First-principles data

Task: estimate the r2SCAN+rVV10 result for monoclinic GeSi2Se6 (space group C2/c, #15).
Answer: calculated minimum vertical gap between the valence and conduction bands 1.94 eV

Q: What does r2SCAN+rVV10 give for LaSbTe3 (space group R3m)?
A: The calculated density is 5.97 g/cm3, the energy above the lowest-energy combination of other phases is 130 meV/atom and the crystal binding energy relative to isolated atoms is 3.81 eV per atom.